First-principles data

| Crystal | Case | Theory | Remark | Isotropic ¹³C hyperfine coupling a [MHz] | Axial ¹³C hyperfine coupling b (A∥ = a + 2b) [MHz] | Net spin on the atom (in its Voronoi cell) [electrons] |
|---|---|---|---|---|---|---|
| beta-SiC | vacancy-H pair (v<sub>Si</sub>–H<sub>i</sub>), 3C polytype, charge 0, spin 3/2, about C3v symmetry, nucleus: C with 1 H at 1.10 Å and 3 Si at 1.87 Å, 3.34 Å from the atom with the most spin | PBEsol on HSE06 geometries | a state with opposed spins is lower; not HSE06's ground state | 3.77 | 1.86 | 0.047 |